First-principles data

| crystal | space group | system | functional | result |
|---|---|---|---|---|
| TlPt2S3 | P-3m1, no. 164 | at 300 K | r²SCAN | heat-carrier mean free path (median) 18 nm; median heat-carrier speed 1.5 km s⁻¹; median τ of heat-carrying phonons 13 ps |
| ZnPdF6 | R-3, no. 148 | holes in the valence band | HSE06 + spin-orbit coupling | absolute Seebeck coefficient S(T = 900 K) at doping level N = 1e+18 cm⁻³ 854 μV/K; absolute Seebeck coefficient S(T = 900 K) at doping level N = 1e+19 cm⁻³ 656 μV/K; absolute Seebeck coefficient S(T = 900 K) at doping level N = 1e+20 cm⁻³ 457 μV/K; absolute Seebeck coefficient S(T = 900 K) at doping level N = 1e+21 cm⁻³ 259 μV/K |
| Ba3Sn2O7 | I4/mmm | - | r²SCAN | highest polar longitudinal optical phonon frequency 687 cm⁻¹ |
| AgCrHfS4 | Imma | at 300 K | r²SCAN | lattice thermal conductivity κ_L of an individual 100 nm crystallite along the a axis 2.4 W/m-K; κ_L ∥ b (within one 100 nm grain) 2.3 W/m-K; c-axis lattice thermal conductivity of a single 100 nm grain 1.2 W/m-K |
| Ba5P2O2 | Ima2 | electrons | HSE06 + spin-orbit coupling | maximum PF/τ at room temperature with a Seebeck coefficient of at least 100 μV/K in magnitude 2.3 ×10¹⁰ W/(m K² s); maximum PF/τ at 600 K with a Seebeck coefficient of at least 100 μV/K in magnitude 12 ×10¹⁰ W/(m K² s) |
| W3MoS8 | P-6m2 | at 300 K | r2SCAN+rVV10 | phonon thermal conductivity along the a axis 180 W/m-K; phonon thermal conductivity along b 180 W/m-K; κ_ph ∥ c 1.4 W/m-K |
| Sc3FeC4 | Immm | - | r²SCAN | Sc rms displacement from equilibrium along a, ⟨u_a²⟩^(1/2), at 298 K 0.060 Å; u_rms(Sc) along b at 298 K 0.058 Å; rms displacement of Sc along c at 298 K 0.058 Å; Fe rms displacement from equilibrium along a, ⟨u_a²⟩^(1/2), at 298 K 0.065 Å; u_rms(Fe) along b at 298 K 0.053 Å; rms displacement of Fe along c at 298 K 0.056 Å |
| Zr3Al4C6 | R-3m, no. 166 | - | r²SCAN | √⟨u²⟩ per Cartesian component for Zr at 298 K 0.051 Å; √⟨u²⟩ per Cartesian component for Al at 298 K 0.062 Å; √⟨u²⟩ per Cartesian component for C at 298 K 0.061 Å |